Simulation summary

Formula & Symmetry & Case & Theory & Remark & Result \\
\hline
TiSi2 & Cmcm & Cr on Si's site, the lowest of the inequivalent sites, rich limits set by the pure elements or spontaneous vacancies, ignoring other compounds & optB86b-vdW on r²SCAN geometries & not checked against measurements & Cr impurity formation energy in the Ti-rich limit, referenced to bulk Cr 0.43 eV; Cr impurity formation energy in the Si-rich limit, referenced to bulk Cr 1.28 eV \\
O-covered Mo(110) (0.50 ML, threefold sites, 2×1) & - & C atom (bonded to 2 H, O and C; C-O 1.44 Å, C-C 1.51 Å; one of 2 alike) of intact adsorbed Si(OEt)4, at a coverage of 0.89/nm² & PBEsol ΔSCF on r²SCAN+rVV10 geometries & its lab check passed, but had no case like this; at best metastable, as a reacted form is lower; the hole is probably overscreened in this small cell & C 1s binding energy (referenced to the Fermi level, calibrated to one measured line) 286.78 eV \\
gaseous Ta(NtBu)(NMe2)2 & - & name: (tert-butylimido)bis(dimethylamido)tantalum & binary-encounter-Bethe (BEB) theory on G0W0 levels//ωB97X-D3(BJ) & not checked against measurements & total ionisation cross section σ_ion for 8 eV electrons 0.296 Å²; total ionisation cross section σ_ion for 10 eV electrons 1.67 Å²; total ionisation cross section σ_ion for 12 eV electrons 3.41 Å²; total ionisation cross section σ_ion for 15 eV electrons 7.46 Å²; total ionisation cross section σ_ion for 20 eV electrons 15.9 Å²; total ionisation cross section σ_ion for 30 eV electrons 27.5 Å² \\
o-HfO2 & Pca2_1 & Si incorporated on the Hf sublattice adjacent to Si incorporated on the Hf sublattice, charge -1, spin 1/2, about C1 symmetry, nucleus: Hf with 7 O at 2.05 to 2.68 Å, 3.24 Å from the atom with the most spin & r²SCAN on HSE06 geometries & this charge is never the stable one; the electron may be partly the host's own; the isotropic part lacks core polarization & ¹⁷⁷Hf isotropic hyperfine parameter a_iso 12.5 MHz; ¹⁷⁷Hf anisotropic hyperfine parameter b (A∥ = a + 2b) 0.78 MHz \\
Ge & - & Mn on a lattice site, at the measured lattice, charge -1, spin 2, about Cs symmetry, nucleus: Ge with 4 Ge at 2.43 to 2.46 Å, 4.01 Å from the atom with the most spin, mean of 2 alike & hybrid DFT (HSE06) & - & Voronoi atomic spin population ρ 0.010 electrons; s-orbital spin population in the atom's PAW sphere 0.004 electrons; integrated p spin density inside the atomic PAW sphere 0.003 electrons \\
amorphous In-Ga-Zn oxide (In:Ga:Zn = 4:2:3) & - & Zn atom (bonded to 4 O; 2.69 Å from the defect) at an O vacancy holding one H (charge -1; as H on metal; the missing O was bonded to 2 In and 2 Zn; nearest metals In at 1.7 Å, In at 2.1 Å, Zn at 2.3 Å, Zn at 2.3 Å and In at 3.2 Å) & DFT (r2SCAN) & not checked against measurements; a learned potential made the glass; metals trap two of the electrons, and in HSE06 such forms are almost never as stable as charge +1; without the cell's charged background, about 0.2 eV higher per unit of positive charge; with the core hole its sign may differ & initial-state Zn 1s core-level binding energy shift relative to the Zn average in the defect-free film -0.66 eV; defect-induced initial-state shift in the Zn 1s binding energy of the same atom 0.07 eV \\
Al-site W in the Σ5 (210)/[001] symmetric tilt GB of RuAl with the CsCl structure & - & with 2.51 solute atoms per square nanometre & DFT (r2SCAN) & the solute's site lies off the boundary plane & minimum W-Ru internuclear distance 2.59 angstrom; minimum W-Al internuclear distance 2.90 angstrom; nearest-neighbor W-W distance (shortest) 2.98 angstrom; expansion normal to the boundary relative to the clean boundary 0.04 angstrom \\
Al3Sc & Pm-3m & free-standing 2.15 nm diameter [111] nanowire, 151 atoms per repeat, as Al113Sc38 & PBEsol on rescaled r²SCAN geometries & - & g(EF), electronic density of states per atom at the Fermi level 0.455 states/(eV atom) \\
AlN & - & Hf incorporated on the Al sublattice adjacent to Ca incorporated on the Al sublattice, charge -1, spin 1/2, about C1 symmetry, nucleus: Al with 4 N at 1.87 to 1.90 Å, 5.33 Å from the atom with the most spin & hybrid DFT (HSE06) & the isotropic part lacks core polarization & isotropic component of the aluminum-27 hyperfine interaction 30.3 MHz; ²⁷Al anisotropic hyperfine constant b (A∥ = a + 2b) 1.23 MHz \\
hexagonal La2O3 & P-3m1 & vanadium (V, which isn't a vacancy) on La's site, net spin 1 μB at charge +3 and 0 μB at charge +2 & DD-r²SCAN + one-dimensional multiphonon theory with HSE06 coupling & the host also self-traps holes; such values missed their lab check badly, and real capture can be far faster & direct NMP hole capture cross section, 300 K, charge state +2 2.4e-18 cm² \\
MoSi2 & I4/mmm & Sb on Si's site & DFT (r2SCAN) & - & QTAIM atomic charge q(Sb) -0.04 e; Sb magnetic moment 0 μB; V_rel 9.5 Å³; shortest antimony-molybdenum distance 2.65 angstrom; shortest antimony-silicon distance 2.70 angstrom \\
Ga2O3 (amorphous) & - & Ga atom (bonded to 5 O; 2.29 Å from the defect) at an O vacancy (charge 0; the missing O was bonded to 4 Ga; nearest metals Ga at 2.0 Å, Ga at 2.1 Å, Ga at 2.3 Å, Ga at 2.3 Å and Ga at 3.1 Å) & DFT (r2SCAN) & such values missed their lab check; a learned potential made the glass & ⁷¹Ga QCC (C_Q) -19.4 MHz; quadrupolar asymmetry parameter ηQ 0.25 \\
4H-SiC & P63mc & Sc on Si's site next to Si on C's site, 4H polytype, charge 0, spin 1/2, on the quasi-cubic site of C and the quasi-cubic site of Si, about C3v symmetry, nucleus: Si with 3 Si at 2.17 to 2.18 Å and 1 Sc at 2.53 Å, part of the defect and with the most spin & PBEsol on HSE06 geometries & the isotropic part lacks core polarization & Si-29 contact hyperfine constant -118 MHz; ²⁹Si anisotropic hyperfine parameter b (with A∥ = a + 2b) -56.1 MHz \\
Si dangling bond (backed by three O) with added NH2 near the interface of SiO2 on Si0.75Ge0.25(001) strained to Si & - & 3.6 Å deep in a-SiO2, measured from interface 2 & hybrid DFT (HSE06) & one site in one model; shallow levels aren't counted; a lower structure may be missing & stable charge state q for EF anywhere in the Si0.75Ge0.25 band gap 0.00 e \\
m-WO3(001), clean before modification, with 0.9 O nm⁻² converted to 2 Cl each & - & removal of one surface atom as WO2Cl2(g), 1.08 nm^2 surface supercell & r²SCAN+rVV10 & not checked against measurements; an upper bound & E_removal (easiest site found, any ligands from the surface) 4.14 eV \\
single Cr atom inserted into an amorphous SiN:H network with 20 at.% H & - & charge state +1, averaged over the lowest-energy site in each cell & DFT (r2SCAN) & the glass is a bond-switching model; the guest binds to a flaw of the glass in some cells & electrons lost by Cr according to Bader charge analysis 1.34 e; total spin magnetic moment 3.5 μB \\